Computed values

## Ba6IrPt (R-3), (10-10) surface, 11.0 Å film
DFT (r2SCAN) results
mean nearest-neighbor separation: 3.002 angstrom
slab thickness between the outermost nuclei: 9.457 angstrom
closest atom–atom distance: 2.861 angstrom

## Rb2HgGeSe4, (001) film, about 14 Å thick (on the ordered crystal's own axes), with S for the outermost Se
DFT-PBEsol results
mean nearest-neighbor separation: 2.601 angstrom
thickness between the outermost atoms: 13.14 angstrom
nearest-neighbour distance from a substitution site to the rest of the slab: 2.176 angstrom

## Hf2GaN (R-3m), (11-20) surface, 7.9 Å film
DFT (r2SCAN) results
mean nearest-neighbor separation: 2.321 angstrom
slab thickness between the outermost nuclei: 6.387 angstrom
closest atom–atom distance: 2.114 angstrom

## VTaC2 (C2/m), (100) surface, 19.4 Å film
DFT (r2SCAN) results
mean nearest-neighbor separation: 2.088 angstrom
slab thickness between the outermost nuclei: 17.46 angstrom
closest atom–atom distance: 1.943 angstrom

## Sr2GaSbP (P21/m), (010) surface, 6.6 Å film
DFT (r2SCAN) results
mean nearest-neighbor separation: 2.631 angstrom
slab thickness between the outermost nuclei: 5.063 angstrom
closest atom–atom distance: 2.222 angstrom

## Li2TeS3 (P21/c), (010) surface, 11.3 Å film
DFT-PBEsol results
mean nearest-neighbor separation: 2.400 angstrom
slab thickness between the outermost nuclei: 9.478 angstrom
closest atom–atom distance: 2.282 angstrom

## In2AlAs3 (C2), (100) surface, 6.3 Å film
hybrid DFT (HSE06) results
mean nearest-neighbor separation: 2.508 angstrom
slab thickness between the outermost nuclei: 4.767 angstrom
closest atom–atom distance: 2.442 angstrom

## InGa3Al2P6 (C2), (100) surface, 17.6 Å film
hybrid DFT (HSE06) results
mean nearest-neighbor separation: 2.368 angstrom
slab thickness between the outermost nuclei: 16.32 angstrom
closest atom–atom distance: 2.324 angstrom